DFT results

| compound | space group | system | method | remark | result |
|---|---|---|---|---|---|
| Sn2PbMgSe4 | P2/m, No. 10 | under +3.6% shear between [100] and [010] | HSE06 hybrid DFT | - | strain energy per atom 4.156 meV per atom; shear stress 1.030 GPa |
| CdI2-type hafnium diselenide | - | uniaxial [1-100] strain of +4.5% | rev-vdW-DF2 | doubtful: two programs disagree under rev-vdW-DF2 | strain energy per atom 16.30 meV per atom |
| Ga6Co5 | Immm, No. 71 | +2% axial strain along [100] at fixed cross-section | PET-OMat-S (machine-learned potential) | - | strain energy per atom 3.971 meV per atom; axial stress under uniaxial loading (tensile positive) 4.839 GPa |
| Ru2TiSi | Fm-3m, No. 225 | uniaxial [110] strain of +1% | PET-OMat-S (machine-learned potential) | - | strain energy per atom 1.287 meV per atom; axial stress under uniaxial loading (tensile positive) 3.070 GPa |
| RbGeBi | P6_3mc, No. 186 | under +1.8% shear between [1-100] and [0001] | PET-OMAD-S (machine-learned potential) | - | strain energy per atom 0.402 meV per atom; shear stress 0.197 GPa |
| GaNi6Mn | P4/mmm, No. 123 | uniaxial [001] strain of -0.8% | LAK | doubtful | strain energy per atom 0.159 meV per atom; axial stress under uniaxial loading (tensile positive) -0.667 GPa |
| ZrHfSe10 | Amm2, No. 38 | (001) plane strained biaxially by -3.6% | rVV10 | - | strain energy per atom 27.04 meV per atom; direction-averaged in-plane stress σ_ip (positive for tension) -4.743 GPa |
| TaLaBa2O6 | P2_1/c, No. 14 | +2.4% (010) biaxial strain, out-of-plane dimension fixed | DFT (PBEsol) | doubtful: two programs disagree under PBEsol | strain energy per atom 15.63 meV per atom |
| SnSiO4 | Cc | +4.5% shear strain between [001] and [010] | rigid-ion Morse (force field) | doubtful: it relaxed to a cell whose proportions differ from the given one's by over 8% | strain energy per atom -0.612 meV per atom; shear stress -0.176 GPa |
| PbHgMg4Se4Te2 | Cm, No. 8 | (010) plane strained biaxially by -3% | CHGNet 0.3.0 (machine-learned potential) | - | strain energy per atom 3.268 meV per atom; direction-averaged in-plane stress σ_ip (positive for tension) -0.515 GPa |
| SnIn2Pd3Cu3Sb | Pm, No. 6 | +1.5% (001) biaxial strain, out-of-plane dimension fixed | SevenNet-0 (machine-learned potential) | - | strain energy per atom 5.645 meV per atom; direction-averaged in-plane stress σ_ip (positive for tension) 3.109 GPa |
| Ni7Rh3 | C2/m, No. 12 | (100) plane strained biaxially by +2% | MACE-MPA-0 (machine-learned potential) | - | strain energy per atom 11.32 meV per atom; direction-averaged in-plane stress σ_ip (positive for tension) 7.312 GPa |
| tetragonal strontium hafnate | I4/mcm, No. 140 | uniaxial [110] strain of +0.75% | PET-MAD-S 1.6 (machine-learned potential) | - | strain energy per atom 0.641 meV per atom; axial stress under uniaxial loading (tensile positive) 2.015 GPa |
| nevskite (bismuth monoselenide) | - | under +1.5% shear between [11-20] and [0001] | DFT-LDA | - | strain energy per atom 0.685 meV per atom; shear stress 0.520 GPa |
| ZrSc2Cd | P4/mmm, No. 123 | (001) plane strained biaxially by +1.5% | PET-OMat-S (machine-learned potential) | - | strain energy per atom 2.269 meV per atom; direction-averaged in-plane stress σ_ip (positive for tension) 1.137 GPa |
| delafossite silver aluminate | R-3m, No. 166 | uniaxial [1-100] strain of -0.8% | MACE-MPA-0 (machine-learned potential) | - | strain energy per atom 0.569 meV per atom; axial stress under uniaxial loading (tensile positive) -1.982 GPa |
| zinc oxide (ZnO) | F-43m, No. 216 | under +3.38% shear between [110] and [001] | rigid-ion Morse (force field) | - | strain energy per atom 2.865 meV per atom; shear stress 2.335 GPa |
| CuMgRbTe2 | I-4m2, No. 119 | +3% axial strain along [110] at fixed cross-section | r2SCAN meta-GGA | - | strain energy per atom 3.182 meV per atom; axial stress under uniaxial loading (tensile positive) 1.145 GPa |
| ScIn3AlN5 | Imm2 | +1% biaxial strain in the (001) plane | r2SCAN meta-GGA | - | strain energy per atom 1.183 meV per atom; direction-averaged in-plane stress σ_ip (positive for tension) 1.344 GPa |
| SrMg5P4 | P-3m1 | +2.25% shear strain between [11-20] and [0001] | r2SCAN meta-GGA | - | strain energy per atom 1.261 meV per atom; shear stress 0.848 GPa |
| CuCo3TiTa | R3m, No. 160 | uniaxial [0001] strain of +0.8% | EAM (force field) | - | strain energy per atom 0.497 meV per atom; axial stress under uniaxial loading (tensile positive) 1.560 GPa |
| Cu4SrBa3O8 | Cm, No. 8 | (010) plane strained biaxially by +2% | DFT (PBEsol) | doubtful | strain energy per atom 6.000 meV per atom |
| CsCl-type CoSi | Pm-3m | -3% biaxial strain in the (001) plane | MACE-MPA-0 (machine-learned potential) | - | strain energy per atom 5.987 meV per atom; direction-averaged in-plane stress σ_ip (positive for tension) -2.967 GPa |
| IrRbSbO6 | P312, No. 149 | under +1.8% shear between [11-20] and [0001] | SevenNet-0 (machine-learned potential) | - | strain energy per atom 0.228 meV per atom; shear stress 0.231 GPa |